gaseous Pt(CO)2(NCMe), name: (acetonitrile)dicarbonylplatinum; CCSD(T)//ωB97X-D3(BJ) (remark: not checked against measurements; the ion may have a lower form); electron affinity (adiabatic, anion in loosely held pieces) 0.99 eV
gaseous ZnMe(OAc), name: (acetato)(methyl)zinc; CCSD(T)//ωB97X-D3(BJ) (remark: not checked against measurements; the ion is at best metastable); EA_ad -0.07 eV; negative-ion vertical detachment energy 1.06 eV
gaseous Fe(cod), name: (1,5-cyclooctadiene)iron; PBE0-D3(BJ)//ωB97X-D3(BJ) (remark: not checked against measurements; a ground state's spin is unsure; more diffuse functions might bind the anion more); EA_ad 0.22 eV; negative-ion vertical detachment energy 0.28 eV
gaseous Hf(NMe2)3(O2CH), name: tris(dimethylamido)(formato)hafnium; B2GP-PLYP-D3(BJ)//ωB97X-D3(BJ) (remark: not checked against measurements; the ion is at best metastable); EA_ad -0.20 eV; negative-ion vertical detachment energy 1.45 eV
gaseous BH(tBu)2, name: bis(tert-butyl)borane; ωB97M-V//ωB97X-D3(BJ) (remark: not checked against measurements; more diffuse functions might bind the anion more; the ion is at best metastable); EA_ad -0.34 eV; negative-ion vertical detachment energy 0.03 eV
gaseous Sb(iPr)2, name: diisopropylantimony; ωB97M-V//ωB97X-D3(BJ) (remark: not checked against measurements); EA_ad 1.08 eV
gaseous YCpBr, name: bromo(cyclopentadienyl)yttrium; ωB97M-V//ωB97X-D3(BJ) (remark: not checked against measurements); EA_ad 0.85 eV
gaseous Co(CO)2(PMe3), name: dicarbonyl(trimethylphosphine)cobalt; ωB97M-V//ωB97X-D3(BJ) (remark: not checked against measurements); EA_ad 0.52 eV